Computed values

r2SCAN run on amorphous Ga2O3, O atom (neighbours Ga at 1.86 Å (which has 4 O), Ga at 1.93 Å (3 O), Ga at 1.96 Å (6 O); 3.17 Å from the defect) at interstitial H (charge 0; as a hydroxyl; nearest metals Ga at 2.4 Å, Ga at 2.6 Å, Ga at 2.6 Å, Ga at 3.2 Å and Ga at 3.2 Å) (remark: not checked against measurements; a learned potential made the glass; this form is never the stable one in HSE06) finished: oxygen-17 isotropic hyperfine coupling (HFC) = -126 MHz, ¹⁷O hyperfine principal value (smallest in magnitude) = -115 MHz, intermediate-magnitude principal value of the ¹⁷O hyperfine tensor = -115 MHz, principal ¹⁷O hyperfine coupling constant of largest magnitude = -148 MHz
r2SCAN run on amorphous InGaZnO4 of low density (5.24 g/cm³), O atom (neighbours Zn at 1.86 Å (which has 3 O), Zn at 1.92 Å (4 O), In at 2.11 Å (5 O); 3.58 Å from the defect) at an O vacancy (charge +1; the missing O was bonded to 2 Ga and 1 Zn; nearest metals Ga at 1.8 Å, Ga at 1.8 Å, Zn at 2.1 Å, Zn at 2.9 Å and Zn at 3.6 Å) (remark: not checked against measurements; a learned potential made the glass; the structure isn't a minimum in HSE06; this form is never the stable one in HSE06) finished: oxygen-17 isotropic hyperfine coupling (HFC) = -33.4 MHz, ¹⁷O hyperfine principal value (smallest in magnitude) = -21.4 MHz, intermediate-magnitude principal value of the ¹⁷O hyperfine tensor = -21.8 MHz, principal ¹⁷O hyperfine coupling constant of largest magnitude = -57.1 MHz